With r2SCAN+rVV10, we obtain for SiCl4 adsorbed on amorphous SiO2 with 4.1 F per nm² (coverage 0.69 per nm², intact) (remark: one small patch, and a learned potential made the glass; the surface is metastable, as it has a lower form) an E_def,surf of 0.01 eV, an adsorbate deformation energy of 0.00 eV, an interaction energy (E_int) of the distorted fragments, adsorbate and surface of -0.51 eV, an adsorption energy contribution from nonlocal vdW correlation of -0.37 eV, an adsorption ΔZPE of 0.02 eV and a highest adsorbate harmonic frequency of 620 cm-1.